DFT results

hydroxylated rutile SnO2(110), with 4.7 terminal OH and 4.7 bridging OH per nm², C atom (in C3H9Si; bonded to 3 H and Si; one of 3 alike) of the adsorbed product of the step O-H* + SiMe3(NMe2) → O-SiMe3* + HNMe2, coverage 0.78 per nm² by HSE06 ΔSCF on r2SCAN+rVV10 geometries (remark: not checked against measurements; the product may have lower forms) → C 1s binding energy shift vs. C bound to 3 H and Si in gas-phase DMATMS -0.75 eV